First-principles data

## (110) InNiBi surface (F-43m, No. 216), 4.5 Å slab
optPBE-vdW results
density of states N(E) averaged over approximately EF ± 0.2 eV: 0.511 states/eV per atom

## BaSrAs4F16 (C2/m)
vdW-DF-cx results
remark: doubtful: it includes the strain energy of another functional's geometry
ΔHf: -2.61 eV/atom

## quadruple perovskite EuCu₃Mn₄O₁₂, vanadium on the Mn site, 1-in-8 replacement
DFT (PBEsol) results
remark: not the ground state
length of lattice vector a: 7.195 Å
mean distance between the dopant and its 6 nearest neighbours: 1.900 Å
lattice volume change on a per-atom basis: 0.359 %

## BeCdSn2As4 (I-4), (100) surface, 11.6 Å film
r2SCAN meta-GGA results
calculated Eg (direct): 0.887 eV

## TiNbGe (P4/nmm, No. 129), Mn on the Ti site, 1-in-8 replacement
DFT (PBEsol) results
density of states N(E) averaged over approximately EF ± 0.4 eV: 0.657 states/eV per atom

## CaRhSb2 (P4/nmm), (100) surface, 6.5 Å film
DFT (PBEsol) results
remark: doubtful
density of states N(E) averaged over approximately EF ± 0.2 eV: 0.756 states/eV per atom

## Ca₈AuBi₅ (I-4, No. 82), neutral interstitial C, 28-atom host supercell, chemical potentials taken from the elemental phases
HSE06 hybrid DFT results
remark: doubtful: it includes the strain energy of another functional's geometry
formation enthalpy: 3.47 eV

## (100) Au₂Cu₁₃ surface (P-1, No. 2), 10.7 Å slab
HSE06 hybrid DFT results
density of states N(E) averaged over approximately EF ± 0.2 eV: 0.203 states/eV per atom

## (10-10) YPd₂Si surface (P6₃/mmc, No. 194), 11.0 Å slab
HSE06 hybrid DFT results
work function Φ: 3.41 eV

## (100) Ba₂HgSbBi surface (Cmc2₁, No. 36), 9.8 Å slab
WC results
remark: doubtful: it includes the strain energy of another functional's geometry
E_surf: 0.56 J/m²

## (010) Mg₂ZnSi surface (Amm2, No. 38), 9.7 Å slab
HISS results
calculated bandgap: 0.00 eV

## chalcopyrite zinc tin phosphide (I-42d, No. 122), Co on the Zn site, 12.5% Co doping
GW (G₀W₀@r2SCAN) results
calculated maximum bandgap in the neighbourhood of the Fermi energy: 1.029 eV
calculated energy of the lowest unoccupied state relative to the highest occupied state: 1.029 eV
observed: undoped ZnSnP2 (I-42d): band gap = 1.45 eV (298 K)

## VSn (I4/mmm)
rMGGAC results
density of states N(E) averaged over approximately EF ± 0.2 eV: 0.784 states/eV per atom
mean carrier speed at the Fermi energy: 3.065 10⁵ m/s

## (10-10) Ba₂Au₆Ge₃ surface (P-62m, No. 189), 13.6 Å slab
HSE06 hybrid DFT results
calculated bandgap: 0.00 eV

## HfZr2PtTe8 (P3m1), Bi substituting for Te (site 3 of 8), 1 in 32
vdW-DF-C09 results
remark: doubtful: it includes the strain energy of another functional's geometry
substitution energy: 1.48 eV

## HgTe (P3221), Bi substituting for Hg, 1 in 12
HSE06 hybrid DFT results
remark: doubtful: it includes the strain energy of another functional's geometry
substitution energy: 0.81 eV